First-principles data

Compound & Case & Theory & Remark & Electric quadrupole coupling constant C_Q of the O-17 nucleus [MHz] & Electric field gradient asymmetry parameter \\
\hline
underdense amorphous InGaZnO4 of density 5.53 g/cm³ & O atom (bonded to 3 In and 1 Zn at 2.12 to 2.22 Å), defect-free, melt-quenched sample 3 & r2SCAN meta-GGA & such values missed their lab check; a learned potential made the glass & -1.99 & 0.87 \\